Computed values

crystal & system & functional & remark & shortest bond from adsorbate Cl to surface Ru [angstrom] & largest-magnitude change in Si-Cl bond length on adsorption (signed) [angstrom] & largest-magnitude change in Si-C bond length on adsorption (signed) [angstrom] \\
\hline
(CH3)3SiCl* on an otherwise adsorbate-free Ru(0001) facet & non-dissociative adsorption, θ = 0.99 nm⁻² & r2SCAN+rVV10 & at best metastable, as a reacted form is lower in r2SCAN+rVV10 & 2.54 & 0.062 & -0.010 \\